Calculated properties

Hf-for-Zr substitution at the (010)-plane 180° ferroelectric domain wall in o-phase (Pca2_1) ZrO2, DW type: tetragonal pattern conserved with no polar-layer offset, charge: 0, defect position in nonpolar parent cell: (0, 0, 0), DW area per defect: 54 Å²
functional: PBEsol on r2SCAN+rVV10 geometries
remark: not checked against measurements
binding energy to the wall (positive if they attract): 0.001 eV
size of its energy difference between the two domains: 0.000 eV

a vacancy of O at the 180° domain wall on (010) in polar orthorhombic (Pca21) Hf0.5Zr0.5O2, with the tetragonal pattern kept and the polar layers in register, cations ordered in planes that alternate along c, at +1% biaxial strain across the polar axis, charge +2, defect at (0.25, 0.75, 0.25) of the non-polar parent's cell, 3-fold O site, one defect per 53 Å² of wall
functional: LDA on r2SCAN+rVV10 geometries
remark: not checked against measurements; the periodic cell distorts the wall's potential step; the wall slides freely from some places; the wall is held partway through a step, so it depends on the defects' spacing; uncorrected for its images' field, which can attract the wall
binding energy to the wall (positive if they attract): 0.557 eV

Si_Hf at the head-to-tail 90° (011) DW in o-HfO2 (Pca21), b–c exchange twin via (a,c,b), q = 0, defect at x = 0, y = 0, z = 0 in the non-polar parent cell, areal defect density on the wall 1/(74 Å²)
functional: r2SCAN+rVV10
remark: not checked against measurements; the wall slides freely from some places
binding energy to the wall (positive if they attract): 0.552 eV

Sc in place of Al paired with Sc in place of Al at the 180° domain wall on (10-10) in wurtzite AlN, the zigzag inversion boundary IDB*, charge 0, defect at (0.333, 0.667, 0) and (-0.333, 0.333, 0.5) of the non-polar parent's cell, one defect per 93 Å² of wall
functional: LDA on r2SCAN+rVV10 geometries
remark: not checked against measurements
binding energy to the wall (positive if they attract): 0.069 eV
size of its energy difference between the two domains: 0.001 eV